DFT results

Calculations on C at the asymmetric 35.4° grain boundary (1 -4 1)/(-11 -4 5) (Σ27) in bcc Mo (lowest arrangement found, 6.33 solute atoms per nm²) with DFT-PBEsol (remark: not checked against measurements; the solute changed the boundary's structure) yield a Ē_seg per solute atom from the most stable bulk Mo site, negative if bound of -2.19 eV.